Computed values

Sb_2 supported on non-terminated Si(100) with a p(2×2) buckled-dimer structure, most stable configuration found, no reaction with the surface
functional: HSE06+D3(BJ)//r2SCAN+rVV10
remark: the same calculation in r2SCAN+rVV10 missed its lab check
E_bind per atom, free-atom reference (positive = stable): 3.83 eV

a 2-atom Pt cluster on monolayer MoTe2, lowest form found, unreacted with the surface
functional: rev-vdW-DF2
remark: the same calculation in r2SCAN+rVV10 missed its lab check; the program warned about an electronic state
E_bind per atom, free-atom reference (positive = stable): 3.50 eV

Pd cluster with 4 atoms on a free-standing MoS2 single layer containing V_S at one in 16 top S sites, most stable configuration found, no reaction with the surface
functional: r2SCAN+rVV10
remark: this method missed its lab check; the flat form isn't level
E_bind per atom, free-atom reference (positive = stable): 3.35 eV

clean W-terminated WC(0001) surface with an adsorbed Sn_2 cluster, most stable configuration found, no reaction with the surface
functional: DFT-PBEsol
remark: the same calculation in r2SCAN+rVV10 missed its lab check; the program warned about an electronic state
E_bind per atom, free-atom reference (positive = stable): 4.59 eV